Simulation summary

vdW-DF3-opt1 predicts that the (100) face of Ti₂Mo₂N₃ (titanium molybdenum nitride) (I4/mmm, No. 139) (4.2 Å film) has a density of states N(E) averaged over approximately E_F ± 0.2 eV of 0.755 states/eV per atom. WC gives the (110) face of Ru-Pt-Ni compound RuPtNi₂ (P4/mmm, No. 123) (5.6 Å film) (remark: doubtful: it includes the strain energy of another functional's geometry) a surface energy γ of 2.92 J m-2. HISS gives the Ir-Al compound IrAl₃ (P6₃/mmc, No. 194) a density of states N(E) averaged over approximately E_F ± 0.4 eV of 0.159 states/eV per atom. r2SCAN predicts that a neutral Na vacancy (site 2 of 2) in RbK3Na2As2 (P3m1) (32-atom cell, from the pure elements) has a defect formation enthalpy ΔH_f of 1.35 eV. MS-B86bl gives Zr₈ZnN₄ (zirconium zinc nitride) (P1̄, No. 2) a density of states N(E) averaged over approximately E_F ± 0.4 eV of 0.571 states/eV per atom. LDA predicts that a neutral missing Al atom (VAl) in ordered Ga₀.₇₅Al₀.₂₅P (P1̄, No. 2) (32-atom cell) (remark: doubtful: the moment doesn't fit the electron count, so bands are partly filled on this k-mesh) has a M_tot per cell of 0.534 Bohr magnetons and a maximum site-projected spin moment of 0.058 Bohr magnetons. HSE06 predicts that the (101̄0) face of SrAgCu₂Sb₂ (strontium silver copper antimonide) (P3̄m1, No. 164) (15.2 Å film) (remark: doubtful: it includes the strain energy of another functional's geometry) has a surface energy γ of 0.71 J m-2. PET-OMat-S (machine-learned potential) predicts that the Y-Ru-Ni compound Y₄RuNi₃ (P4/mmm, No. 123) has a second-order elastic constant C44 of 29.87 GPa, a Voigt-Reuss-Hill Poisson ratio ν_VRH of 0.321, a polycrystalline longitudinal sound velocity of 4.450 km s⁻¹, an isotropic aggregate V_S of 2.284 km s⁻¹ and an elastic-constant Debye temperature T_D of 283.4 K. MACE-MPA-0+D3(BJ) (machine-learned potential) gives ZrTiSi₂O₈ (I4̄, No. 82) an enthalpy of mixing ΔH_mix from the I41/a end members ZrSiO₄ and TiSiO₄ of 18.50 meV/atom. PBEsol predicts that the Ca-Mg-In compound CaMgIn (P6̄2m, No. 189) has a volume of 26.7 Å³/atom. HSE06 gives the (010) face of CuNbO₃ (copper niobium oxide) (P1̄, No. 2) (9.0 Å film) an E_vac − E_CBM of 3.72 eV. mBEEF predicts that the (010) face of Sn₂Si₃C₄Ge (Imm2, No. 44) (6.9 Å film) (remark: doubtful: it includes the strain energy of another functional's geometry) has a surface energy γ of 1.26 J m-2. MACE-MPA-0 (machine-learned potential) gives the Mg-Ga compound Mg₈Ga (I4/mmm, No. 139) a volume of 22.0 Å³/atom. LDA gives Te incorporated on the Br sublattice (TeBr) in CsBrF₆ (R3̄m, No. 166) (1 in 4) a M_tot per cell of 1 Bohr magnetons and a maximum site-projected spin moment of 0.220 Bohr magnetons. PET-OMat-S (machine-learned potential) gives Cu incorporated on the Pt sublattice (CuPt) in Zr-Pt-In compound ZrPtIn₅ (P4/mmm, No. 123) (1 in 4) a substitution energy E_sub of 1.51 eV. r2SCAN predicts that the (010) face of Nb₃B₄ (niobium boride) (Immm, No. 71) (4.9 Å film) has a work function Φ of 4.41 eV. As measured, Nb3B4 (Immm) has a work function of 3.88 eV (extrapolated to 0 K from linear high-temperature dependence).